DFT results

formula, space group, system, functional, remark, result
monoclinic hafnium(IV) oxide, P2_1/c, "lutetium–tin complex (Lu_{Hf}–Sn_{Hf}), charge 0, spin 1/2, about C1 symmetry, nucleus: O with 3 Hf at 2.04 to 2.13 Å, 2.79 Å from the atom with the most spin", PBEsol on HSE06 geometries, -, a_iso(¹⁷O) -1.61 MHz; ¹⁷O dipolar hyperfine coupling T (A∥ = a_iso + 2T) -5.03 MHz; quadrupolar coupling constant χ of oxygen-17 0.61 MHz; site spin magnetisation (Voronoi-cell integration) 0.030 electrons
aqueous reaction of HF2⁻ and NH4⁺ with Si(NH2)2F-NHSiH3 (a model cluster for Si3N4) that breaks the Si–N bond, -, "with 3 extra water molecules treated explicitly, 1 mol L⁻¹ preassembled etchant, via an associative pathway", ωB97M-V/C-PCM//B3LYP-D4, this method missed its lab check, "ΔG(isolated reactants → H-transfer TS4) at 25 °C -43.4 kJ/mol; Gibbs free energy of the fourth intermediate (adduct) relative to the separated reactants at 25 °C -55.3 kJ/mol; ΔG (separated reactants → TS5, H transfer, T = 25 °C) -19.8 kJ/mol; ΔG(INT5, adduct) at 25 °C relative to separated reactants -50.2 kJ/mol; Gibbs free energy of TS6 (Si-N bond cleavage) relative to the separated reactants at 25 °C -20.9 kJ/mol"
LuSi, Cmcm, interstitial Lu, RPBE, the same calculation in r2SCAN missed its lab check on diffusion in compounds; its lowest form is Lu on Si's site plus Si interstitial, b-direction migration barrier Em (reference: lowest metastable intermediate on the path) 1.58 eV
"hydroxylated bixbyite Y2O3(111), with 3.1 bridging OH per nm²", -, "band of the symmetric Si-C stretch of CH3 bonded to Si (one mode per cell) at the reacting site after the step O-H* + SiMe3(NMe2) → O-SiMe3* + HNMe2, 1.9 nm² cell", r2SCAN+rVV10, such values missed their lab check in r2SCAN+rVV10; the product may have lower forms, harmonic frequency ω 607 cm⁻¹; harmonic band position after H → D exchange 539 cm⁻¹
gaseous Ni(dmae), -, name: (2-dimethylaminoethoxo)nickel, ωB97M-V//ωB97X-D3(BJ), not checked against measurements, IE_ad 6.48 eV
Mg1 Se4 Zn3, P-43m, "substitutional indium on the magnesium site (In_{Mg}), ordered phase of the alloy", HSE06, a further charge may be stable; this method missed its lab check, max. stable charge state q 1 e; lowest thermodynamically stable charge state 0.00 e
BP (F-43m) with Ge on 6.25% of the B sites (2.7×10²¹ cm⁻³), -, "periodic array of neutral dopants, at the undoped r2SCAN lattice, no spin-orbit coupling", LAK on r2SCAN geometries, the same calculation in HSE06 missed its lab check, "calculated ΔEg (undoped host, same electron density, jellium background) -0.023 eV; electron optical mass in the jellium-doped pure host at equal carrier density 0.451 m0; Drude plasma frequency of the pristine host with the same electron concentration and a uniform compensating background 2.86 eV"
protolytic elimination of CH4 from BH(CH3)2 + H2 to form BH2CH3 in the gas phase, -, -, ωB97X-D3(BJ), -, 298 K reaction entropy at 1 bar 14.3 J/(mol K); ZPE correction to ΔH_rxn 15.2 kJ/mol
C diffusion along the coincidence interface of W(001) with TiN(001), -, "matched at 8:9 surface cells, rotated by 45°, TiN strained by -0.2% and -0.2%", r²SCAN, this method missed its lab check; an idealized interface, "ΔE_seg (reference: most stable solute site in bulk W, negative = segregation favored) -2.70 eV"
stepped Ta(110) surface with a single Pd adatom at a close-packed step, -, -, transition-state theory on PBEsol, the same calculation in r2SCAN+rVV10 missed its lab check on barriers, terrace hopping rate per path at 25 °C 650 s⁻¹; terrace hopping rate per path at 100 °C 50000 s⁻¹; terrace hopping rate per path at 250 °C 6.9e+06 s⁻¹; terrace hopping rate per path at 400 °C 1.1e+08 s⁻¹
bare m-ZrO2(-111) surface, -, "ordered monolayer of the thiol C11H22S (R-SH → RS* + H*, R = undec-10-enyl, H* on a surface anion)", r2SCAN+rVV10 on rev-vdW-DF2 geometries, "this kind of calculation missed its lab check; at one density or more, protons moved, so the layer isn't quite the equation's product", "optimal packing density in terms of energy per molecule, comparing 2.25 and 4.51 2.25 molecules/nm²"
diamond cubic Si, Fd-3m, "Ga on Si's site next to interstitial Mn, charge +1, spin 5/2, about C3v symmetry, nucleus: Si with 3 Si at 2.35 to 2.40 Å, 1 Ga at 2.49 Å and 1 Mn at 2.71 Å, 2.71 Å from the atom with the most spin, mean of 3 alike", PBEsol on HSE06 geometries, -, site spin magnetisation (Voronoi-cell integration) 0.081 electrons
In(OH)F(H2O)–OIn(OH)2(H2O) in an aqueous environment, -, before reaction begins at the bond denoted by the dash, B3LYP-D4/C-PCM, -, In–O(leaving group) distance 2.131 Å
α-cristobalite SiO2(101) with 4.9 single silanols per nm², -, "reaction O-H* + SnBr4 → O-SnBr3* + HBr (first ligand exchange), 1.63 nm² cell", transition-state theory on HSE06-D3(BJ)//r2SCAN+rVV10, r2SCAN+rVV10 missed its lab check on barriers; the products lie above the transition state, "base-10 log of the elementary-step rate constant, in s⁻¹, from the adsorbed initial state at 300 °C 4.7; base-10 log of the elementary-step rate constant, in s⁻¹, from the adsorbed initial state at 400 °C 5.7"
InN:Se (P6₃mc) with [Se] = 4.5×10²⁰ cm⁻³ (1.39% of N sites), -, "periodically repeated neutral dopants, lattice constants fixed at the undoped r2SCAN values, no SOC", TASK on r2SCAN geometries, not checked against measurements, Fermi level position with respect to the conduction band edge (EF − Ec) 1.170 eV
gas-phase dissociation Co(C2Me2)(CO)2(NO)⁺ → Co(CO)2(NO)⁺ + MeC≡CMe, -, C2Me2: 2-butyne, ωB97M-V//ωB97X-D3(BJ), not checked against measurements; far from the other functionals; spin-contaminated, 0 K dissociation energy 1.52 eV
the 180° domain wall on (010) in polar orthorhombic (Pca21) Hf0.375Zr0.625O2, -, "with the tetragonal pattern reversed and the polar layers in register, which is locally Pbca, one random arrangement of 168 sites", PBEsol on r2SCAN+rVV10 geometries, not checked against measurements, domain wall energy per unit area -22 mJ/m²
aluminium nitride (AlN), -, "germanium–titanium complex (Ge_{Al}–Ti_{Al}), energetically preferred configuration in each charge state", r²SCAN, its two charges lie on unlike sites or axes; not checked against measurements, "transition level ε(+/−) measured from the VBM 3.75 eV; pressure coefficient of ε(+1/-1) − EV 18 meV/GPa; pressure coefficient of the (+1/-1) transition level relative to the conduction band, as depth below the CBM 24 meV/GPa"
the gas-phase silylation WH2Cp2 + Si2Cl6 → WH(SiCl3)Cp2 + SiHCl3, -, -, transition-state theory with Eckart tunneling on PBE0-D3(BJ)//ωB97X-D3(BJ), "not checked against measurements; part of the path wasn't followed, so the barrier may be higher", log10 of the bimolecular rate constant in cm³/(molecule·s) at 100 °C (high-pressure limit) -25.2; log10 of the bimolecular rate constant in cm³/(molecule·s) at 200 °C (high-pressure limit) -23.3; log10 of the bimolecular rate constant in cm³/(molecule·s) at 300 °C (high-pressure limit) -22.0; log10 of the bimolecular rate constant in cm³/(molecule·s) at 400 °C (high-pressure limit) -21.1
a shorted capacitor of polar (Pca21) Hf0.5Zr0.5O2 (111) between Ir(111) electrodes, -, "10 cation planes thick, ordered alloy, fcc Ir strained to fit the film, abrupt single-domain model, polarization counted from cubic fluorite", PBEsol with a finer k-mesh on r2SCAN+rVV10 geometries, the same calculation in HSE06 missed its lab check, electron barrier Φe at the interface with negative bound polarization charge 1.86 eV; Φn (P pointing toward the interface) 1.99 eV; hole Schottky barrier height with polarization pointing away from the interface 2.16 eV; hole injection barrier at the electrode to which the polarization points 2.02 eV
hafnium zirconate (HfZrO4), Pc, "magnesium–vacancy complex (Mg_{Hf}–V_{O}), 2Hf+1Zr-coordinated O site (mean 2.11 Å), net spin polarization 0 μB in the +2 charge state and 1 μB in the +1 charge state", HISS, one charge is never the lowest (negative U), generalised configuration coordinate offset ΔQ between the +2 and +1 charge states 6.47 amu^½ Å; largest shift in atomic position between the relaxed +2 and +1 charge states 0.86 Å
amorphous InGaZnO4 with 6.9 OH per nm², -, "band of the Ga-O stretch of O bonded to Ga and Si (mixed with the Si-O stretch of O bonded to Ga and Si; 2 modes per cell) at the reacting site after the step O-H* + O-SiH3* → (O)2SiH2* + H2 (earlier: SiH3(NiPr2) binds at O-H and loses NiPr2 as HNiPr2), 1.2 nm² cell", r2SCAN+rVV10, "one small patch, and a learned potential made the glass; the product may have lower forms", d_avg of the bonds involved in the stretching mode 1.803 Å; longitudinal Cartesian force constant between the bonded atoms 17.1 eV/Å²; relative contribution of the named vibration to the band 73 %
"clean (010)-oriented NiSi surface (Pnma convention, b shorter than a and c)", -, "N atom (bonded to 2 C and Ta, and to Ni of the surface) of intact adsorbed Ta(NtBu)(NEt2)3, areal coverage of 0.44 per square nanometer", PBEsol ΔSCF on r2SCAN+rVV10 geometries, "not checked against measurements; the thin slab distorts; the surface is metastable, as it has a lower form", "core-level N 1s binding-energy shift (relative to N bonded to 2 C and Ta in gaseous Ta(NtBu)(NEt2)3, after adding the adsorbate-free surface's work function) 0.41 eV"
rutile TiO2, P42/mnm, "Mn on Ti's site, net spin 4 μB at charge +1 and 3 μB at charge 0", HSE06 + one-dimensional multiphonon theory, "the same atoms are lower as another defect; depends on the cell's size; the host also self-traps holes; from an extrapolated curve; such values missed their lab check badly, and real capture can be far faster", "direct MPE hole capture cross section at 300 K (initial charge 0) 6.7e-16 cm²; direct MPE hole capture cross section at 150 K (initial charge 0) 4.8e-17 cm²; direct MPE hole capture cross section at 450 K (initial charge 0) 2.1e-15 cm²; direct multiphonon rate coefficient for hole capture at T = 300 K into the defect with initial charge q = 0 4.8e-09 cm³/s; Ea(σp) near 300 K, q = 0 before capture 0.08 eV"
entrance-channel complex of the gas-phase ZrCl3F + HF → ZrCl2F2 + HCl protolysis, -, 2S+1 = 1, ωB97X-D3(BJ), -, H–Cl separation for the bond created by the reaction 2.33 Å; Mayer bond order of the H–Cl bond formed in the reaction 0.06
"Mo-doped Zn2SnO4 (P4122), 12.5% Mo_Sn, 1.5×10²¹ cm⁻³", -, "periodically repeated neutral dopants, lattice constants fixed at the undoped r2SCAN values, no SOC", TASK on r2SCAN geometries, not checked against measurements, mean energy of the majority-spin Mo d level in the conduction band above the valence band edge 6.22 eV; lower edge of the majority-spin Mo d band in the conduction band relative to the VBM 5.86 eV; top of the Mo d level in the majority-spin channel of the conduction band above the valence band maximum 6.69 eV; electron filling of the spin-majority Mo d-derived level in the conduction band 0.0 %; Mo-projected weight of the spin-majority Mo d states in the conduction band 37 %
gallium(III) antimonide (GaSb), -, "substitutional beryllium on the gallium site (Be_{Ga}), net charge -1 e", r²SCAN, -, "avg. Bader charge (4 Sb sites, 2.5 Å from defect center) -0.60 e; avg. Bader charge (12 Ga sites, 4.3 Å from defect center) 0.31 e"
bare Ru(0001), -, "band of the rock of CH3 bonded to N (mixed with the antisymmetric N-C stretch of CH3 bonded to N; the 3rd highest in wavenumber of 4 such; one mode per cell) at the reacting site after the step Ta(NMe2)5 → Ta(NMe2)4* + NMe2*, 1.0 nm² cell", r2SCAN+rVV10, the product may have lower forms, relative contribution of the named vibration to the band 45 %
(O2)_i in amorphous In–Ga–Zn–O (In:Ga:Zn = 3:1:1), -, -, HSE06 (relaxed in HSE06), "a learned potential made the glass; not checked against measurements, and a related check on crystals missed", standard deviation σ of the (0/-2) transition energy level over sites adjoining voids 0.19 eV; standard deviation σ of the (-1/-2) transition energy level over sites adjoining voids 0.27 eV
reaction Ni(tmeda)Cl2* → Ni(CH3N(CH3)CH2CHN(CH3)CH3)Cl2* + H* on Al/Ni-terminated NiAl(110) precovered with 21.9 Ni per nm², -, "1.64 nm² cell, tmeda: tetramethylethylenediamine", optB88-vdW//rev-vdW-DF2, "the same calculation in rev-vdW-DF2 missed its lab check on clean surfaces' barriers; the program warned about an electronic state; an adsorbed state may be short-lived; the barrier may be too low, as DFT didn't follow the whole path", transition-state energy relative to the adsorbed reactant 1.34 eV
TiSi, Pnma, interstitial Be, PBEsol on r2SCAN geometries, not checked against measurements, "dissolution energy of Be, referenced to bulk Be 1.90 eV"
amorphous InZnO_x (In/Zn = 1/5), -, "O atom (bonded to 1 In and 3 Zn at 1.96 to 2.11 Å), quenched, defect-free, sample ID 3", HSE06 on r2SCAN geometries, such values missed their lab check; a learned potential made the glass, ¹⁷O quadrupolar coupling constant C_Q -2.80 MHz